First-principles data

a free-standing (011) slab of polar orthorhombic (Pca21) HfO2 with 8 cation layers (polar axis c, with 1 × (Cl⁻ added on the positive face and H⁺ added on the negative face) per 37 Å² cell) was studied in r²SCAN+rVV10 (remark: not checked against measurements), where its interlayer relaxation between cation layers 1 and 2 relative to the bulk (numbered from the positive polar surface) equals -21.5 %, its interlayer relaxation between cation layers 2 and 3 relative to the bulk (numbered from the positive polar surface) equals 10.4 %, its interlayer relaxation between cation layers 3 and 4 relative to the bulk (numbered from the positive polar surface) equals -3.1 %, its interlayer relaxation between cation layers 4 and 5 relative to the bulk (numbered from the positive polar surface) equals 2.4 %, its interlayer relaxation between cation layers 5 and 6 relative to the bulk (numbered from the positive polar surface) equals -2.2 % and its interlayer relaxation between cation layers 6 and 7 relative to the bulk (numbered from the positive polar surface) equals 4.7 %. a free-standing (110) slab of tetragonal (P42/nmc) ZrO2 with 4 cation layers (indexed on a 3.6 × 3.6 × 5.2 Å cell, bare, held to its symmetry) was studied in r²SCAN+rVV10 (remark: this method missed its lab check; keeps its phase only while its symmetry is held), where its bulk-referenced out-of-plane strain between cation planes 1 and 2 (labeled from the surface, two-face average) equals 2.5 % and its bulk-referenced out-of-plane strain between cation planes 2 and 3 (labeled from the surface, two-face average) equals 1.6 %. an unsupported (-101) nanosheet comprising 5 cationic layers of m-Hf0.5Zr0.5O2 (P21/c) (Hf and Zr in alternate planes, bare) was studied in r²SCAN+rVV10 (remark: this method missed its lab check), where its percent change in the distance between cation planes 1 and 2 with respect to the bulk (counting from the side with the higher vacuum level) equals -9.9 %, its percent change in the distance between cation planes 2 and 3 with respect to the bulk (counting from the side with the higher vacuum level) equals 0.6 %, its percent change in the distance between cation planes 3 and 4 with respect to the bulk (counting from the side with the higher vacuum level) equals 0.2 % and its percent change in the distance between cation planes 4 and 5 with respect to the bulk (counting from the side with the higher vacuum level) equals -9.4 %.